Task: estimate the r²SCAN+rVV10 result for orthorhombic Bi₂O₅Si [Cmc2₁].
Answer: theoretical density 7.97 g cm⁻³, energy relative to competing phases 2 meV/atom and atomisation energy per atom 5.07 eV atom⁻¹

Q: What does r²SCAN give for the (1 1 1) face of Na₁₅Pb₄ [I4̄3d]?
A: The surface energy σ is 0.36 J m-2.

Q: What does r²SCAN give for the (1 0 1) face of Ge₆La₅ [Cmmm]?
A: The work function is 3.18 eV.

Task: estimate the r²SCAN result for C₇FeSi₄V₂₀ [Cmm2].
Answer: computed bandgap 0.00 eV

Task: estimate the r²SCAN result for the (1 1 0) face of Au₃Zr₅ [P4/mmm] (remark: perhaps lowered by a distortion).
Answer: surface energy σ 1.58 J m-2

Task: estimate the r²SCAN result for Li₂O₃Ta [Immm].
Answer: B0 157 GPa

Q: What does r²SCAN give for interstitial C in Ti2V2C3 [C2/m]?
A: The C–host binding energy for a single guest atom is 0.49 eV, the ΔV on adding one C atom is -0.2 Å3 and the change in total cell magnetisation on addition of one carbon atom is 0.00 Bohr magnetons.

Task: estimate the r²SCAN result for a neutral missing Ag atom (V_Ag) in Ag₂P₂Si [I4̄2d] (in the silver-rich limit).
Answer: formation energy 0.63 eV

Q: What does r²SCAN+rVV10 give for CuSbTe₂ [Pnma]?
A: The theoretical density is 6.37 g cm⁻³, the energy relative to competing phases is 23 meV/atom and the atomisation energy per atom is 3.05 eV atom⁻¹.

Task: estimate the r²SCAN result for LuN₃Zr₂ [Immm].
Answer: modulus of rigidity 168 GPa and Young's modulus 409 GPa

Task: estimate the r²SCAN+U result for C₁₆Co₁₅O₄₈Zn [R3̄].
Answer: formation energy from the elements -1.53 eV atom⁻¹

Task: estimate the GGA-PBEsol result for Ni3Cu2Al [P-3m1].
Answer: theoretical density 8.27 g cm⁻³, energy relative to competing phases 36 meV/atom and Fermi-level density of states 0.76 per eV per atom

Task: estimate the r²SCAN result for antiperovskite AlCSc₃.
Answer: theoretical density 3.16 g cm⁻³, energy relative to competing phases -145 meV/atom, atomisation energy per atom 5.35 eV atom⁻¹ and Fermi-level density of states 0.09 per eV per atom

Q: What does r²SCAN give for the (010) surface of ZnMo2O4 [Ima2]?
A: The surface energy σ is 1.34 J m-2.

Task: estimate the r²SCAN result for Ti2Co11 [R-3m].
Answer: Wulff shape elongation 1.05, Wulff shape flatness 1, area fraction of the dominant facet family in the Wulff shape 25 %, average surface energy of the equilibrium crystal shape 2.19 J m-2, formation energy at a particle size of 5 nm 0.161 eV atom⁻¹ and Wulff shape sphericity Ψ 0.96

Q: What does HSE06, as a correction to r²SCAN+rVV10 give for the (102) surface of Cd3BeS4 [I-42m]?
A: The ionization energy of the lowest-energy surface (HSE06) is 6.72 eV and the HSE06 electron affinity is 3.90 eV.

Q: What does r²SCAN+rVV10 give for AuCl₃Cs₄ [Cmmm]?
A: The modulus of rigidity is 6 GPa and the Young's modulus is 16 GPa.

Task: estimate the rev-vdW-DF2 result for rhombohedral InSe.
Answer: total magnetic moment per atom 0.00 μB/atom

Task: estimate the r²SCAN result for BiZn2VO6 [Pnma].
Answer: mean atomic volume 13.2 A^3/atom

Task: estimate the r²SCAN result for Ag₁₆Ge₇O₂₄Ru [P1].
Answer: computed bandgap 0.00 eV

Q: What does r²SCAN give for CN₄Ti₅ [R3̄m]?
A: The theoretical density is 5.31 g cm⁻³, the energy relative to competing phases is 11 meV/atom, the atomisation energy per atom is 6.78 eV atom⁻¹ and the Fermi-level density of states is 0.39 per eV per atom.

Task: estimate the r²SCAN+D4 result for Y3C [Immm].
Answer: mean atomic volume 25.8 A^3/atom

Task: estimate the r²SCAN result for the (1 0 0) face of CuH₄₈Mn₈Na₇Sr₈ [Imm2].
Answer: surface energy σ 0.45 J m-2

Task: estimate the HSE result for BaO₆SnSrZr [F4̄3m].
Answer: computed direct band gap 6.01 eV

Task: estimate the r²SCAN result for Al₃Cu₂Sr [P6/mmm].
Answer: theoretical density 4.57 g cm⁻³, energy relative to competing phases 20 meV/atom, atomisation energy per atom 3.71 eV atom⁻¹ and Fermi-level density of states 0.26 per eV per atom

Q: What does r²SCAN give for ClZr₂ [P3̄m1]?
A: The theoretical density is 5.78 g cm⁻³, the atomisation energy per atom is 4.85 eV atom⁻¹ and the Fermi-level density of states is 0.59 per eV per atom.

Task: estimate the r²SCAN result for BiMoO₄ [P2/c].
Answer: formation energy from the elements -1.76 eV atom⁻¹

Task: estimate the r²SCAN+U result for Bi₂MgMnO₆ [P2₁/c].
Answer: modulus of rigidity 71 GPa and Young's modulus 178 GPa

Q: What does r²SCAN give for Ag₃Ca₃F₁₈La₂Ti [P1]?
A: The formation energy from the elements is -3.52 eV atom⁻¹.

Task: estimate the r²SCAN result for GdMg₂Sn [P4/mmm].
Answer: theoretical density 5.55 g cm⁻³, energy relative to competing phases 41 meV/atom, atomisation energy per atom 3.12 eV atom⁻¹ and Fermi-level density of states 0.37 per eV per atom

Task: estimate the r²SCAN result for a neutral missing Bi atom (V_Bi) in BiGaO₄ [Cmmm] (in the bismuth-rich limit).
Answer: formation energy 11.16 eV

Q: What does r²SCAN give for Nb₅Sn [Cmmm]?
A: The formation energy from the elements is -0.12 eV atom⁻¹.